Simulation summary

An In atom (bonded to 6 O at 2.15 to 2.32 Å) in amorphous InGaZnO4 of low density (5.53 g/cm³) (defect-free, quenched sample 4) was studied in r²SCAN with semicore states (remark: such values missed their lab check, which had only other elements; a learned potential made the glass), where its ¹¹⁵In C_Q equals 128 MHz.